{"formula": "In on Hf's site near the interface of amorphous HfO2 on amorphous In3GaZn2O8", "case": "1.2 Å into the amorphous HfO2 from interface 2, at a site bonded to 6 O", "xc": "TASK", "remark": "one site in one model; shallow levels aren't counted", "stable charge with the Fermi level at the VBM of amorphous In3GaZn2O8 [e]": 1, "stable charge with the Fermi level at the CBM of amorphous In3GaZn2O8 [e]": -1}
{"formula": "zinc-blende GaP", "sg": "F-43m", "case": "Pd on Ga's site, charge 0, spin 3/2, about Td symmetry, nucleus: P with 4 Ga at 2.36 to 2.37 Å, 5.94 Å from the atom with the most spin, mean of 12 alike", "xc": "PBEsol on HSE06 geometries", "remark": "the ground state is unsure", "net spin on the atom (in its Voronoi cell) [electrons]": 0.034}
{"formula": "AlN(10-10), with one NH2 on each top Al and one H on each top N", "case": "band of the Al-N stretch of NH2 bonded to Al (one mode per cell), 0.9 nm² cell", "xc": "rev-vdW-DF2", "remark": "not checked against measurements", "infrared intensity (per cell, field normal to the surface) [km/mol]": 84}
{"formula": "hydroxylated anatase TiO2(001) at a terminal OH coverage of 4.7 nm⁻²", "case": "surface O atom (bonded to Ti, and to Ti of the adsorbate; 0.4 Å above the adsorbate-free surface's top heavy atom) beside the adsorbed product of the step O-Ti(C5Me5)(OMe)2* + H2O → O-Ti(C5Me5)(OH)(OMe)* + MeOH (earlier: Ti(C5Me5)(OMe)3 binds at O-H and loses OMe as MeOH), coverage 0.78 per nm²", "xc": "r2SCAN on r2SCAN+rVV10 geometries", "remark": "the real surface's full reconstruction is left out; the product may have lower forms", "Bader charge of O (ground state) [e]": -1.11, "Bader charge of O (with the core hole, counting its charge) [e]": -0.71}